Computed values

compound	method	remark	result
the reaction N(CH3)2* → CH3NCH2* + H* on Mo(110)	rev-vdW-DF2	-	dTS(C-H), breaking bond 1.40 angstrom; magnitude of the TS imaginary frequency with the slab atoms held fixed 700 1/cm; q_ads(TS), net Bader charge -0.67 e; ΔZPE‡ (forward) -0.16 eV
H-transfer step from adsorbed CH3COH to the Rh(111) surface, CH3COH* → CH2COH* + H*	rev-vdW-DF2	-	dTS(C-H), breaking bond 1.53 angstrom; magnitude of the TS imaginary frequency with the slab atoms held fixed 853 1/cm; q_ads(TS), net Bader charge -0.05 e; ΔZPE‡ (forward) -0.15 eV
reaction of adsorbed cyclo[C(CHC)CH(O)CCHCHCH] with adsorbed O to adsorbed cyclo[C(CHC)CCHCHCCH(O)] and OH on Ru(10-15)	rev-vdW-DF2	-	dTS(C-H), breaking bond 1.49 angstrom; length of the forming H-O bond in the transition state 1.18 angstrom; magnitude of the TS imaginary frequency with the slab atoms held fixed 1539 1/cm; q_ads(TS), net Bader charge -2.27 e; ΔZPE‡ (forward) -0.13 eV
reaction cyclo[CH2CH2CHCHCH]* → CpH* + H* on N-terminated ε-TaN(10-11)	rev-vdW-DF2	the barrier may be too low, as DFT didn't follow the whole path	dTS(C-H), breaking bond 1.60 angstrom; magnitude of the TS imaginary frequency with the slab atoms held fixed 561 1/cm; q_ads(TS), net Bader charge -0.54 e; ΔZPE‡ (forward) -0.10 eV
the reaction CHCH2CH2C* → CCH2CH2C* + H* on Ir(211)	rev-vdW-DF2	-	dTS(C-H), breaking bond 1.43 angstrom; magnitude of the TS imaginary frequency with the slab atoms held fixed 690 1/cm; q_ads(TS), net Bader charge -0.41 e; ΔZPE‡ (forward) -0.12 eV
the reaction C2H2* + O* → CHC* + OH* on Ni(111)	rev-vdW-DF2	-	dTS(C-H), breaking bond 1.42 angstrom; length of the forming H-O bond in the transition state 1.26 angstrom; magnitude of the TS imaginary frequency with the slab atoms held fixed 1672 1/cm; q_ads(TS), net Bader charge -1.28 e; ΔZPE‡ (forward) -0.16 eV
CH2CHNH2_ads → CHCHNH2_ads + H_ads on silicon-terminated NiSi2(111)	rev-vdW-DF2	-	dTS(C-H), breaking bond 1.58 angstrom; magnitude of the TS imaginary frequency with the slab atoms held fixed 842 1/cm; q_ads(TS), net Bader charge -0.43 e; ΔZPE‡ (forward) -0.23 eV
CCHC_ads → CCC_ads + H_ads on aluminum-terminated Al3Ta(110)	rev-vdW-DF2	-	dTS(C-H), breaking bond 1.71 angstrom; magnitude of the TS imaginary frequency with the slab atoms held fixed 1136 1/cm; ΔZPE‡ (forward) -0.17 eV
splitting of chemisorbed CH3C(CH3)CH3 into adsorbed CH3C(CH2)CH3 and a hydrogen adatom on Si-terminated WSi2(112) with the tetragonal structure	rev-vdW-DF2	-	dTS(C-H), breaking bond 1.65 angstrom; magnitude of the TS imaginary frequency with the slab atoms held fixed 911 1/cm; q_ads(TS), net Bader charge -0.95 e; ΔZPE‡ (forward) -0.16 eV
cyclo[C(CH2)CCHCHCH]* → cyclo[C(CH2)CCCHCH]* + H* on the Sc/Si-terminated ScSi(010) surface (axes c < a < b)	rev-vdW-DF2	-	dTS(C-H), breaking bond 1.65 angstrom; magnitude of the TS imaginary frequency with the slab atoms held fixed 1147 1/cm; q_ads(TS), net Bader charge -2.45 e; ΔZPE‡ (forward) -0.18 eV
H-transfer step from adsorbed CHNC to the Co(0001) surface, CHNC* → CNC* + H*	rev-vdW-DF2	-	dTS(C-H), breaking bond 1.68 angstrom; magnitude of the TS imaginary frequency with the slab atoms held fixed 757 1/cm; q_ads(TS), net Bader charge -1.04 e; ΔZPE‡ (forward) -0.14 eV
H-transfer step from adsorbed NCHO to the Cu(111) surface, NCHO* → NCO* + H*	rev-vdW-DF2	-	dTS(C-H), breaking bond 1.53 angstrom; magnitude of the TS imaginary frequency with the slab atoms held fixed 868 1/cm; q_ads(TS), net Bader charge -0.85 e; ΔZPE‡ (forward) -0.18 eV
*CH3NH2 → *CH2NH2 + *H on the Al/Ni-terminated NiAl(110) facet	rev-vdW-DF2	-	dTS(C-H), breaking bond 1.54 angstrom; magnitude of the TS imaginary frequency with the slab atoms held fixed 1027 1/cm; q_ads(TS), net Bader charge -0.40 e; ΔZPE‡ (forward) -0.17 eV
the reaction CH3CH2CH2* → CH3CH2CH* + H* on Si-terminated TaSi2(10-12)	rev-vdW-DF2	-	dTS(C-H), breaking bond 1.77 angstrom; magnitude of the TS imaginary frequency with the slab atoms held fixed 914 1/cm; q_ads(TS), net Bader charge -1.06 e; ΔZPE‡ (forward) -0.14 eV
decomposition step of surface-bound cyclic C(CH2CH3)CH2CH2CH2CH to cyclic C(CH2CH3)CH2CH2CHCH plus adsorbed H on Al/Co-terminated CoAl(110)	rev-vdW-DF2	-	dTS(C-H), breaking bond 1.50 angstrom; magnitude of the TS imaginary frequency with the slab atoms held fixed 855 1/cm; q_ads(TS), net Bader charge -0.74 e; ΔZPE‡ (forward) -0.14 eV
the reaction CH3C(N)NC(CH2)CH2* → CH2C(CH2)NC(CH2)N* + H* on Ni-terminated δ-Ni2Si(100) (axes b < a < c)	rev-vdW-DF2	-	dTS(C-H), breaking bond 1.77 angstrom; magnitude of the TS imaginary frequency with the slab atoms held fixed 613 1/cm; q_ads(TS), net Bader charge -1.64 e; ΔZPE‡ (forward) -0.20 eV
reaction WH2Cp2* → WH2(cyclo[CCHCHCHCH])(Cp)* + H* on W(110)	rev-vdW-DF2	it probably has a faster way to split	dTS(C-H), breaking bond 1.69 angstrom; magnitude of the TS imaginary frequency with the slab atoms held fixed 1045 1/cm; q_ads(TS), net Bader charge -1.53 e; ΔZPE‡ (forward) -0.16 eV
H elimination from cyclo[C(CH2)CCHCHCH]* to give cyclo[C(CH)CCHCHCH]* + H* on the Si-terminated (011) face of PtSi (b < a < c)	rev-vdW-DF2	-	dTS(C-H), breaking bond 1.53 angstrom; magnitude of the TS imaginary frequency with the slab atoms held fixed 1119 1/cm; q_ads(TS), net Bader charge -1.46 e; ΔZPE‡ (forward) -0.17 eV